First-principles data

formula	symmetry	system	functional	remark	result
MgBePbSiAs4	C2	-	PET-MAD-S 1.6+D3(BJ) (machine-learned potential)	-	VRH shear modulus G 33.04 GPa; modulus of elasticity (Hill average) 84.06 GPa; Poisson's ratio (Hill) 0.272; longitudinal acoustic velocity (polycrystalline average) 4.550 km s⁻¹; transverse elastic wave velocity in the polycrystal 2.546 km s⁻¹; Debye temperature (elastic) 296.1 K
intermetallic CoCuAl	I4mm	-	PET-OMat-S (machine-learned potential)	-	VRH shear modulus G 67.79 GPa; modulus of elasticity (Hill average) 177.1 GPa; C11 201.8 GPa; C12 128.4 GPa; C13 133.1 GPa; C33 179.7 GPa
cerium copper rhodium boride (Ce2CuRh5B2)	I4/mmm	-	MACE-MPA-0 (machine-learned potential)	-	VRH shear modulus G 48.03 GPa; modulus of elasticity (Hill average) 131.9 GPa; C11 254.2 GPa; C12 161.7 GPa; C13 113.9 GPa; C33 279.2 GPa
hafnium indium carbide (Hf4InC3)	P63/mmc	-	MACE-MPA-0 (machine-learned potential)	-	VRH shear modulus G 121.7 GPa; modulus of elasticity (Hill average) 299.4 GPa; C11 382.0 GPa; C12 110.8 GPa; C13 90.40 GPa; C33 326.1 GPa
intermetallic Mg2ZrAu	I4/mmm	-	EAM (force field)	doubtful: it relaxed to a cell whose proportions differ from the given one's by over 8%	VRH shear modulus G 23.27 GPa; modulus of elasticity (Hill average) 64.41 GPa; C11 155.3 GPa; C12 43.59 GPa; C13 89.09 GPa; C33 92.02 GPa
Co2IrAl4	R-3m	-	MACE-MPA-0 (machine-learned potential)	-	VRH shear modulus G 97.18 GPa; modulus of elasticity (Hill average) 243.2 GPa; C11 303.6 GPa; C12 102.1 GPa; C13 88.50 GPa; C33 303.3 GPa
lithium palladium bromide (Li2PdBr6)	R-3	-	BEEF-vdW	-	VRH shear modulus G 6.30 GPa; modulus of elasticity (Hill average) 16.28 GPa; C11 35.52 GPa; C12 9.45 GPa; C13 5.05 GPa
yttrium scandium bismuth sulfide (Y2ScBiS6)	C2/m	-	SevenNet-0 (machine-learned potential)	-	VRH shear modulus G 28.22 GPa; modulus of elasticity (Hill average) 73.60 GPa; Poisson's ratio (Hill) 0.304; longitudinal acoustic velocity (polycrystalline average) 4.695 km s⁻¹; transverse elastic wave velocity in the polycrystal 2.491 km s⁻¹; Debye temperature (elastic) 292.3 K
hafnium selenide (Hf2Se3)	C2/m	-	SevenNet-0 (machine-learned potential)	-	VRH shear modulus G 27.31 GPa; modulus of elasticity (Hill average) 71.56 GPa; Poisson's ratio (Hill) 0.310; longitudinal acoustic velocity (polycrystalline average) 3.365 km s⁻¹; transverse elastic wave velocity in the polycrystal 1.765 km s⁻¹; Debye temperature (elastic) 208.2 K
lithium bismuth selenide (Li3BiSe4)	Cmmm	-	PET-OMAD-S (machine-learned potential)	-	VRH shear modulus G 23.77 GPa; modulus of elasticity (Hill average) 61.00 GPa; Poisson's ratio (Hill) 0.283; longitudinal acoustic velocity (polycrystalline average) 3.750 km s⁻¹; transverse elastic wave velocity in the polycrystal 2.062 km s⁻¹; Debye temperature (elastic) 251.0 K
intermetallic Y2Pd2In	P4/mbm	fixed Np2Pd2In cell	CHGNet 0.3.0 (machine-learned potential)	doubtful: it relaxed to a cell whose proportions differ from the given one's by over 8%	VRH shear modulus G 9.43 GPa; modulus of elasticity (Hill average) 27.15 GPa; C11 87.30 GPa; C12 71.84 GPa; C13 69.50 GPa; C33 83.53 GPa
intermetallic SrLiBi	P-6m2	-	GGA-PBEsol	-	VRH shear modulus G 21.26 GPa; modulus of elasticity (Hill average) 51.74 GPa; C11 71.10 GPa; C12 17.29 GPa; C13 8.74 GPa
mercury molybdenum oxide (HgMoO4)	C2/c	fixed MnMoO4 cell	rVV10	-	VRH shear modulus G 27.22 GPa; modulus of elasticity (Hill average) 76.57 GPa; Poisson's ratio (Hill) 0.406
cesium rubidium rhenium oxide (CsRb2ReO4)	I-42m	-	GGA-PBEsol	-	VRH shear modulus G 12.42 GPa; modulus of elasticity (Hill average) 32.85 GPa; C11 71.43 GPa; C12 29.64 GPa; C13 19.18 GPa
hafnium zirconium carbide (Hf3ZrC2)	R-3m	-	PET-MAD-S 1.6 (machine-learned potential)	-	VRH shear modulus G 65.82 GPa; modulus of elasticity (Hill average) 163.6 GPa; C11 259.3 GPa; C12 48.93 GPa; C13 35.21 GPa; C33 205.3 GPa
intermetallic Pd6Co	C2/m	-	MACE-MPA-0 (machine-learned potential)	-	VRH shear modulus G 55.97 GPa; modulus of elasticity (Hill average) 150.1 GPa; Poisson's ratio (Hill) 0.341; longitudinal acoustic velocity (polycrystalline average) 4.574 km s⁻¹; transverse elastic wave velocity in the polycrystal 2.247 km s⁻¹; Debye temperature (elastic) 305.1 K
half-Heusler ScNiSb	F-43m	-	r²SCAN	-	VRH shear modulus G 73.37 GPa; modulus of elasticity (Hill average) 180.7 GPa; C11 216.1 GPa; C12 60.42 GPa; C44 70.54 GPa
MgB2O4	I4/m	-	GGA-PBEsol	-	VRH shear modulus G 58.35 GPa; modulus of elasticity (Hill average) 131.6 GPa; C11 139.2 GPa; C12 -42.64 GPa; C13 6.98 GPa
In7GaP5As3	P3m1	-	PET-OMat-S+D3(BJ) (machine-learned potential)	-	VRH shear modulus G 29.26 GPa; modulus of elasticity (Hill average) 75.74 GPa; C11 102.4 GPa; C12 46.26 GPa; C13 32.90 GPa; C33 124.2 GPa
GdRu2GeC	Cmcm	-	PET-OMat-S (machine-learned potential)	-	VRH shear modulus G 59.90 GPa; modulus of elasticity (Hill average) 159.9 GPa; Poisson's ratio (Hill) 0.334; longitudinal acoustic velocity (polycrystalline average) 5.106 km s⁻¹; transverse elastic wave velocity in the polycrystal 2.547 km s⁻¹; Debye temperature (elastic) 337.9 K
C6H12N2O4Sn	C2/c	-	rVV10	-	VRH shear modulus G 3.08 GPa; modulus of elasticity (Hill average) 8.49 GPa; Poisson's ratio (Hill) 0.377
Ti4GeC2Se	P-6m2	-	PET-MAD-S 1.6 (machine-learned potential)	-	VRH shear modulus G 106.6 GPa; modulus of elasticity (Hill average) 253.7 GPa; C11 255.8 GPa; C12 69.93 GPa; C13 81.78 GPa; C33 247.9 GPa
intermetallic CuIrNi2Al4	Pmm2	-	MACE-MPA-0 (machine-learned potential)	-	VRH shear modulus G 63.83 GPa; modulus of elasticity (Hill average) 171.4 GPa; Poisson's ratio (Hill) 0.342; longitudinal acoustic velocity (polycrystalline average) 5.827 km s⁻¹; transverse elastic wave velocity in the polycrystal 2.853 km s⁻¹; Debye temperature (elastic) 408.5 K
intermetallic Ti2WMoCo8	P3m1	-	SevenNet-l3i5 (machine-learned potential)	-	VRH shear modulus G 75.90 GPa; modulus of elasticity (Hill average) 207.2 GPa; C11 400.4 GPa; C12 215.6 GPa; C13 184.8 GPa; C33 347.6 GPa